| crystal | symmetry | system | theory | remark | result |
|---|---|---|---|---|---|
| C | Fd-3m | Al on C's site next to a vacancy of C, charge 0, spin 1/2, about Cs symmetry, nucleus: C with 4 C at 1.53 to 1.54 Å, 2.45 Å from the atom with the most spin, mean of 4 alike | r2SCAN on HSE06 geometries | in a test radical the isotropic part was over 25% off the all-electron value | isotropic ¹³C hyperfine coupling a 9.86 MHz; axial ¹³C hyperfine coupling b (A∥ = a + 2b) 2.31 MHz |
| 4H-SiC | - | Mg-N pair (Mg_{Si}–N_{C}), 4H polytype, charge 0, spin 1/2, on the hexagonal site of C and the quasi-cubic site of Si, about C1 symmetry, nucleus: C with 3 Si at 1.85 to 1.87 Å and 1 Mg at 2.18 Å, with the most spin | HSE | - | isotropic ¹³C hyperfine coupling a 45.7 MHz; axial ¹³C hyperfine coupling b (A∥ = a + 2b) 51.4 MHz; net spin on the atom (in its Voronoi cell) 0.546 electrons; net s spin on the atom (in its PAW sphere) 0.016 electrons; net p spin on the atom (in its PAW sphere) 0.289 electrons |